{"compound": "hydroxylated hexagonal La2O3(0001), with 10.0 OH per nm²", "system": "O atom (bonded to C, and to 2 La of the surface) of intact adsorbed acetic acid, coverage 0.83 per nm²", "method": "PBEsol ΔSCF on r²SCAN+rVV10 geometries", "remark": "not checked against measurements; one of several forms of this termination; the surface is metastable, as it has a lower form; at best metastable, as a reacted form is lower; a bond of the surface opens; a little less sure, as it converged slowly", "O 1s BE shift (reference: O attached to C in AcOH vapor) [eV]": -3.91}
{"compound": "amorphous InGaZnO_x (In/Ga/Zn molar ratio 1/1/4)", "system": "O atom (neighbours Zn at 1.96 Å (which has 4 O), Zn at 1.99 Å (3 O), In at 2.11 Å (5 O), In at 2.46 Å (6 O); 3.05 Å from the defect) at interstitial H (charge -1; as H on metal; nearest metals Zn at 1.6 Å, Zn at 1.7 Å, Ga at 3.0 Å, Ga at 3.1 Å and Zn at 3.6 Å)", "method": "HSE06 ΔSCF on r²SCAN geometries", "remark": "not checked against measurements; a learned potential made the glass; usually not the lowest form at this charge; without the cell's charged background, about 0.2 eV higher per unit of positive charge", "ΔEB(O 1s) with respect to the pristine-film O average [eV]": -0.29}
{"compound": "HfZrO4", "space_group": "Pc", "system": "Sr on Hf's site next to Ta on Hf's site, polar orthorhombic phase, Hf and Zr in alternate (001) planes, charge -1, atom: O with 1 Ta at 1.86 Å, 1 Zr at 2.19 Å and 1 Sr at 2.44 Å, 1.9 Å from the defect", "method": "HSE06 ΔSCF on r²SCAN geometries", "remark": "such values missed their lab check", "oxygen 1s core-electron binding energy minus its value at the same site in the defect-free lattice [eV]": 0.11, "O 1s core-level binding energy shift relative to the average over O sites in the perfect crystal [eV]": -0.13}
{"compound": "α-cristobalite SiO2(101) surface with 4.9 single silanol groups per nm²", "system": "O atom (bonded to C and Hf; one of 4 alike) of intact adsorbed Hf(OEt)4, surface coverage 0.61 nm⁻²", "method": "HSE06 ΔSCF on r²SCAN+rVV10 geometries", "remark": "not checked against measurements; at best metastable, as a reacted form is lower", "core-level O 1s binding-energy shift (relative to O bonded to C and Hf in gaseous Hf(OEt)4, a mean over 4 such atoms) [eV]": -0.07}
{"compound": "monoclinic HfO2(001) film on an amorphous SiO2 substrate", "system": "O atom (bonded to 3 Hf at 2.02 to 2.09 Å; 2.5 Å from the defect's centre; 3.3 Å into the monoclinic HfO2 from the interface) at an O vacancy (charge -2; 2.5 Å into the monoclinic HfO2 from the interface) in a stack", "method": "r²SCAN ΔSCF on HSE06 geometries", "remark": "atoms' shifts narrowly missed their lab check; one small model of the interface", "XPS binding-energy shift of O 1s from the same atom's defect-free value [eV]": -0.65}
{"compound": "amorphous In-Ga-Zn oxide (In:Ga:Zn = 4:1:1)", "system": "O atom (of a hydroxyl; neighbours Ga at 1.92 Å (which has 5 O), In at 2.08 Å (5 O); H at 0.980 Å; 0.98 Å from the defect) at interstitial H (charge +1; as a hydroxyl; nearest metals Zn at 2.3 Å, Ga at 2.5 Å, In at 2.6 Å, In at 3.4 Å and In at 3.4 Å)", "method": "HSE06 ΔSCF on r²SCAN geometries", "remark": "a learned potential made the glass; includes a lasting rearrangement of the glass; without the cell's charged background, about 0.2 eV higher per unit of positive charge", "ΔEB(O 1s) with respect to the pristine-film O average [eV]": 1.63}
{"compound": "In-Zn-O in the amorphous phase (In:Zn at. ratio 1:3)", "system": "O atom (neighbours Zn at 1.90 Å (which has 4 O), Zn at 1.98 Å (4 O), Zn at 2.04 Å (4 O), Zn at 2.05 Å (5 O)), pristine, quenched model 5", "method": "r²SCAN ΔSCF", "remark": "not checked against measurements; a learned potential made the glass", "ΔEB(O 1s) with respect to the pristine-film O average [eV]": -0.24}
{"compound": "bare zinc-blende ZnS(110)", "system": "O atom (bonded to C, and to Zn of the surface; accepting an H bond from O) of intact adsorbed acetylacetone (enol), surface coverage 0.82 nm⁻²", "method": "r²SCAN ΔSCF on r²SCAN+rVV10 geometries", "remark": "not checked against measurements; less sure, as electrons probably drifted into a level that the hole pulls down", "ΔBE(O 1s) relative to gas-phase acacH (O bonded to C) [eV]": 0.51, "screening (final-state) part of the O 1s binding-energy shift vs. O bonded to C in gas-phase acetylacetone [eV]": -1.52}
{"compound": "In-Zn-O in the amorphous phase (In:Zn at. ratio 2:1)", "system": "O atom (of a hydroxyl; neighbours Zn at 1.98 Å (which has 4 O), In at 2.21 Å (3 O); H at 0.980 Å; 0.98 Å from the defect) at interstitial H (charge -1; as a hydroxyl; nearest metals Zn at 2.4 Å, In at 2.5 Å, Zn at 2.6 Å, In at 2.8 Å and In at 3.1 Å)", "method": "r²SCAN ΔSCF", "remark": "a learned potential made the glass; metals trap two of the electrons, and in HSE06 such forms are almost never as stable as charge +1; includes a lasting rearrangement of the glass; without the cell's charged background, about 0.2 eV higher per unit of positive charge", "ΔEB(O 1s) with respect to the pristine-film O average [eV]": 0.99}
{"compound": "amorphous Ga-Zn oxide (Ga:Zn = 2:1)", "system": "O atom (of a hydroxyl; neighbours Ga at 1.92 Å (which has 4 O), Ga at 1.94 Å (5 O); H at 0.990 Å; 0.99 Å from the defect) at interstitial H (charge +1; as a hydroxyl; nearest metals Ga at 2.4 Å, Ga at 2.4 Å, Ga at 2.6 Å, Ga at 2.9 Å and Ga at 2.9 Å)", "method": "LAK ΔSCF on r²SCAN geometries", "remark": "a learned potential made the glass; includes a lasting rearrangement of the glass; without the cell's charged background, about 0.2 eV higher per unit of positive charge", "ΔEB(O 1s) with respect to the pristine-film O average [eV]": 1.55}
{"compound": "amorphous ZrO2 on an amorphous Al2O3 substrate", "system": "O atom (bonded to 3 Al at 1.72 to 1.82 Å; 2.3 Å from the defect's centre; 2.6 Å into the amorphous Al2O3 from the interface) at an O vacancy (charge 0; 4.2 Å into the amorphous Al2O3 from the interface) in a stack", "method": "r²SCAN ΔSCF on HSE06 geometries", "remark": "atoms' shifts narrowly missed their lab check; one small model of the interface; includes this model's interface dipole", "O 1s CLS vs. mean BE inside defect-free a-ZrO2 [eV]": 1.06}
{"compound": "fluorinated (001) surface of monoclinic HfO2 with a bridging F coverage of 7.6 nm⁻²", "system": "O atom (bonded to H and C; donating an H bond to O) of intact adsorbed hexafluoroacetylacetone (enol), surface coverage 0.95 nm⁻²", "method": "HSE06 ΔSCF on r²SCAN+rVV10 geometries", "remark": "not checked against measurements; one of several forms of this termination; the surface is metastable, as it has a lower form; at best metastable, as a reacted form is lower", "ΔEB O 1s vs. gas-phase Hhfac O bonded to H and C [eV]": -1.24}
{"compound": "Al2O3 on gallium-terminated (001) GaSb", "system": "O atom (bonded to 3 Al at 1.74 to 2.00 Å; 5.4 Å into the amorphous Al2O3 from the interface) in a stack", "method": "r²SCAN ΔSCF on HSE06 geometries", "remark": "atoms' shifts narrowly missed their lab check; one small model of the interface", "ΔEB(O 1s) referenced to the average line position inside the a-Al2O3 layer [eV]": 0.02}
{"compound": "SiO2/strained-Si0.5Ge0.5(001) (in-plane lattice constant of Si)", "system": "O atom (bonded to 2 Si at 1.60 to 1.63 Å with an angle of 143°; 2.6 Å from the defect's centre; 1.3 Å into the Si0.5Ge0.5 from the interface) at interstitial H (charge +1; 1.8 Å into the Si0.5Ge0.5 from the interface) in a stack", "method": "PBEsol ΔSCF on HSE06 geometries", "remark": "atoms' shifts narrowly missed their lab check; one small model of the interface; the alloy is an ordered stand-in; includes a wider rearrangement of the stack; a final state kept from drawing electrons into an empty level", "XPS binding-energy shift of O 1s from the same atom's defect-free value [eV]": 0.71, "O 1s core-level shift in the initial-state approximation, with respect to the same atom in the absence of the defect [eV]": 0.65, "screening part of the defect-induced O 1s core-level shift (same atom, with vs. without the defect) [eV]": 0.06}
{"compound": "In-Ga-O in the amorphous phase (In:Ga at. ratio 2:1)", "system": "O atom (neighbours Ga at 2.03 Å (which has 5 O), Ga at 2.04 Å (5 O), In at 2.18 Å (5 O), In at 2.37 Å (6 O); 2.42 Å from the defect) at interstitial H (charge -1; as H on metal; nearest metals Ga at 1.7 Å, In at 2.2 Å, In at 2.8 Å, Ga at 2.9 Å and Ga at 3.1 Å)", "method": "HSE06 ΔSCF on r²SCAN geometries", "remark": "not checked against measurements; a learned potential made the glass; the structure isn't a minimum in HSE06; usually not the lowest form at this charge; without the cell's charged background, about 0.2 eV higher per unit of positive charge", "ΔEB(O 1s) with respect to the pristine-film O average [eV]": -0.11}
{"compound": "pristine Ru(0001)", "system": "O atom (bonded to C, and to Ru of the surface) of intact adsorbed Ru(acac)3, surface coverage 0.63 nm⁻²", "method": "r²SCAN ΔSCF on r²SCAN+rVV10 geometries", "remark": "not checked against measurements; partly dissociated, with a bond stretched by over 18%", "XPS chemical shift of O 1s vs. O bonded to 2 H in H2O(g) (adsorbate-free surface work function added) [eV]": -4.26, "O 1s binding-energy shift excluding final-state relaxation, with the pre-adsorption surface work function added (reference: O bonded to 2 H in gas-phase H2O) [eV]": 1.02, "final-state (FS) term of the O 1s CLS (ref. O bound to 2 H in H2O gas, adsorbate-free surface WF added) [eV]": -5.28}